First-principles data

perovskite KTaO3 with 4 Na for K in 8 formula units, one quasi-random cell, stress-free, space group Pmm2, pseudocubic axes a ≤ b ≤ c by PBEsol on r²SCAN+rVV10 geometries (remark: not checked against measurements; functionals give different space groups) => mean Ta Born charge Z* parallel to a 8.65 e, mean Ta BEC along b 8.60 e, ⟨Z*$_{cc}$⟩ of Ta 8.66 e, mean O Born charge Z* parallel to a -3.26 e, mean O BEC along b -3.25 e, ⟨Z*$_{cc}$⟩ of O -3.27 e